Computed values

Crystal; Symmetry; Functional; Electron effective mass m* [mₑ]
warwickite MgScO4B; -; r²SCAN; 2.50
AgHg5O6; P-1; r2SCAN+rVV10; 1.50
tetragonal RbFr3Te2; P-4m2; r2SCAN+rVV10; 0.29
orthorhombic CaSr2Te3; Immm; r2SCAN+rVV10; 0.36
monoclinic C4H8N3O3P; P2_1; r2SCAN+rVV10; 1.80
monoclinic OsAg3Cl2F6; C2/m; r²SCAN; 49.00
orthorhombic Zn2ICl3; Pmm2; r2SCAN+rVV10; 0.37
cubic HgBaNaAs; F-43m; r2SCAN+rVV10; 0.21
monoclinic K6H2ClF3; C2/m; r²SCAN; 0.90
hexagonal Sr7H12At2; P-6; r²SCAN; 2.20
monoclinic UTl2Li2Se4; C2/m; r2SCAN+rVV10; 3.40
BaCl2·H2O; Pnma; r²SCAN; 0.46
Sc(NH3)(NH2)F2; P21/c; r2SCAN+rVV10; 11.00
monoclinic UMg2Tl3Se6; C2/m; r2SCAN+rVV10; 4.80
monoclinic Li2ThAs2O8; P2_1/c; r²SCAN; 0.60
orthorhombic KVO9S2; P2_12_12_1; r²SCAN; 2.80
Na2RhH5; Pnma; r²SCAN; 0.84
pyrite-type ZnO2; -; r²SCAN; 1.90
monoclinic PbSbS2Cl; P2_1/m; r2SCAN+rVV10; 0.34
Li3Bi2PuSe6; C2/m; r²SCAN; 13.00
Cs2NaAgF6; Fm-3m; r²SCAN; 3.90
monoclinic C4H4ILiO5; P2_1/c; r2SCAN+rVV10; 3.80
orthorhombic BiAgOF2; Cmcm; r²SCAN; 0.59
rhombohedral RaAmC2O6F; R-3m; r²SCAN; 19.00
trigonal Bi2AcLi2K; P-3m1; r2SCAN+rVV10; 0.64
Tutton's salt Tl2Fe(SO4)2·6H2O; -; r2SCAN+U; 0.97
CsYPuI6; P312; r2SCAN+rVV10; 6.10
tetragonal Cu2RaO2; I4_1/amd; r²SCAN; 0.38
C2H14CuF8N2O4V2; P-1; r2SCAN+U+rVV10; 21.00
orthorhombic HgSrBaSb2; Cmc2_1; r2SCAN+rVV10; 0.17
triclinic C8H16N2O8S2; P-1; r2SCAN+rVV10; 11.00
Ca2AgWO6; P21/c; r²SCAN; 1.70